First-principles data

1. Ti3CN2 (P-3m1), +0.8% biaxial strain in the (0001) plane: MACE-MPA-0 (machine-learned potential) atomic volume 9.9 Å3/atom
2. chalcopyrite copper thiogallate, started as Cc: PET-OMat-S (machine-learned potential) energy relative to the I-42d phase 0.000 meV atom⁻¹